1. Mo (No. 229), cleavage fracture along a (100) sheet of B_i defects, 2.52 B per nm² or 1 per 4 primitive cells of the plane, neutral cell, cut between atomic planes 1.58 Å apart: PBEsol on rescaled r2SCAN geometries (remark: not checked against measurements; may be of another magnetic state) change in relaxed work of separation per B atom (bulk-to-surface segregation energy, negative if embrittling) -2.81 eV, relative change in relaxed W_sep vs. the pure crystal -16.2 %, ideal work of separation to form two relaxed surfaces 5.93 J/m²